Simulation summary

Calculations on a wurtzite GaN (0001) slab model (space group P63mc, 6 cation layers, no substrate) (2×2 periodicity, ion pairs adsorbed at 1 per 35 Å², OH⁻ on the positive side and H⁺ on the negative side) with r2SCAN+rVV10 (remark: not checked against measurements; without spin, though a triplet is lower in r2SCAN+rVV10; it may have no barrier to the lower form; only metastable) yield a mean d(M–N_4c) at the P⁺ surface of 1.97 Å, a mean net Bader charge of N coordinated to 4 metal atoms at the positive polar face of -1.58 e, a mean length of the bonds from OH to its 2 coordinating metal ions at the positive polar termination of 2.05 Å and a mean net charge from Bader analysis of OH with 2 cation neighbours on the polarisation's positive face of -0.71 e.